Computed values

## CuCo7 (space group Cmm2)
PET-OMat-S (machine-learned potential) results
volume: 11 Å³/atom